DFT results

With the RPA on the volume (on PBEsol's orbitals), we obtain for Na₂MgGeO₄ (space group Pc, #7) a volume in the random-phase approximation of 13.41 Å³/atom. Calculations on La₂Ni₂O₅ (space group C2/c, #15) with r²SCAN+U yield a spin-spiral energy gain over the lowest collinear state of 0.0 meV per magnetic atom, a portion of the energy cost of twisting the magnetic order offset by frustrated couplings of 0.00 %, an angular deviation δθ from collinearity for the nearest twisted spin pair in the magnetic spiral of 0.00 deg and a magnitude of the spin-spiral wave vector q of 0 ° per nm.